First-principles data

When CuGaSe2 (I-42d) is measured, the electron affinity is 4 eV.
Q: What does DFT-PBEsol give for chalcopyrite CGSe (110) (17.7 Å film)?
A: The electron affinity χ is 4.35 eV.

Task: estimate the DFT (LDA) result for S_i^{×} in SnPtS2Se2 (space group P-3m1, No. 164) (24-atom cell, from the pure elements) (remark: doubtful: it includes the strain energy of another functional's geometry).
Answer: E_form 1.34 eV